DFT results

With r2SCAN+SOC, we obtain for Hg6Cu (R-3m) a volume of 22.6 Å³ per atom.

Calculations on ordered Bi2Se0.25S1.25Te1.5 (Pm) with rev-vdW-DF2 yield a volume of 30.4 Å³ per atom.

Calculations on CsRb2RhO4 (I-4m2) (uniaxially strained by -2% along [001]) with HSE06 hybrid DFT yield a volume of 20.9 Å³ per atom.

With r2SCAN+D3(BJ), we obtain for NbRe2S4Se2 (P3m1) a volume of 20.0 Å³ per atom.